DFT-r2SCAN predicts that Ba3Cu2Sc2O5S2 (space group I4/mmm, No. 139) has an electron eff. mass (ab plane) of 0.37 mₑ and an effective mass of electrons along the crystallographic c axis of 1.5 mₑ.
DFT-r2SCAN gives CaLa6In5 (space group Immm, No. 71) a first-neighbor distance r(La–In) of 3.33 Å and a first-neighbor distance r(Ca–La) of 3.56 Å.
DFT-r2SCAN predicts that CaPd3Ga2 (space group P6/mmm, No. 191) (remark: metallic, and in good metals electrons carry most of the heat) has a B/G ratio of 2.04, a v_l of 5.00 km s⁻¹, a S-wave velocity V_S of 2.72 km s⁻¹, a mean sound speed of 3.04 km s⁻¹, a Debye temperature θ_D of 346 K and a lower limit of lattice thermal conductivity of 0.85 W m⁻¹ K⁻¹.
DFT-r2SCAN predicts that Mg2Ni3P (space group P63/mmc, No. 194) has a resistivity–mean free path product along the worst axis of 23.8 ×10⁻¹⁶ Ω m².
DFT-r2SCAN gives Hf2V2GeSi (space group P4mm, No. 99) an imaginary part of the interband dielectric function at 0.5 eV of 47, an imaginary part of the interband dielectric function at 0.75 eV of 33, an imaginary part of the interband dielectric function at 1 eV of 30, an imaginary part of the interband dielectric function at 1.25 eV of 31, an imaginary part of the interband dielectric function at 1.5 eV of 29 and an imaginary part of the interband dielectric function at 2 eV of 23.
r2SCAN+rVV10 gives KPtPS4 (space group I4/mcm, No. 140) a number of electrons in occupied 3p states per K atom of 6.0, a K 3p-band center vs. VBM (occupied states) of -13.23 eV, a number of electrons in occupied 5d states per Pt atom of 8.7, a Pt 5d-band center vs. VBM (occupied states) of -2.25 eV, a number of electrons in occupied 3p states per P atom of 2.8 and a number of electrons in occupied 3p states per S atom of 4.6.
DFT-r2SCAN predicts that BaZnGa6 (space group P4/mmm) has a resistivity–mean free path product along the worst axis of 31.6 ×10⁻¹⁶ Ω m².
DFT-r2SCAN predicts that LaIrGa (space group P-62m, No. 189) has a first-neighbor distance r(Ir–Ga) of 2.67 Å and a first-neighbor distance r(La–Ir) of 3.01 Å.
DFT-r2SCAN predicts that Ba2Pd6InGa (space group R-3, No. 148) has an elastic tensor component C11 of 119 GPa, an elastic tensor component C12 of 56.2 GPa, an elastic tensor component C13 of 52.5 GPa, an elastic tensor component C33 of 103 GPa, an elastic tensor component C44 of 9.2 GPa and an elastic tensor component C14 of -4.0 GPa.
DFT-r2SCAN predicts that TiVCrFe (space group P4mm, No. 99) has a site-resolved magnetic moment (Ti) of -0.68 Bohr magnetons, a site-resolved magnetic moment (V) of -1.36 Bohr magnetons, a site-resolved magnetic moment (Cr) of 1.71 Bohr magnetons and a site-resolved magnetic moment (Fe) of 2.06 Bohr magnetons.
DFT-r2SCAN predicts that Re3P4 (space group C2/m, No. 12) has an enthalpy of formation of -0.43 eV per atom.
DFT-r2SCAN predicts that CaAuAl2 (space group Cmcm, No. 63) has an elastic tensor component C11 of 154 GPa, an elastic tensor component C12 of 54.1 GPa, an elastic tensor component C13 of 73.0 GPa, an elastic tensor component C22 of 109 GPa, an elastic tensor component C23 of 21.8 GPa and an elastic tensor component C33 of 117 GPa.